DFT results

1. KHf₂Pt₂BiSb₂ (P3m1): r²SCAN bulk modulus B 58 GPa
2. ordered Hf₀.₅Ti₀.₅Pt₂Zn (P4/mmm): r²SCAN bulk modulus B 209 GPa
3. Be5CO5 (Cm): r²SCAN bulk modulus B 190 GPa
4. Rb4Pd (Cmcm): r²SCAN+rVV10 bulk modulus B 4 GPa
5. KFe₂SbO₆ (R-3): r²SCAN+U bulk modulus B 62 GPa
6. ordered VGe₀.₅Si₁.₅ (P4mm): r²SCAN bulk modulus B 174 GPa
7. Ga₄GeSb₂Se (I-42m): r²SCAN+rVV10 bulk modulus B 58 GPa
8. Hf₂B₂N (P-6m2): r²SCAN bulk modulus B 264 GPa